Computed values

SCAN gives a thin film exposing the (001) face of O2 Si1 (ca. 9 Å thick, outermost oxygen exchanged for sulfur) an ionization energy of 7.38 eV.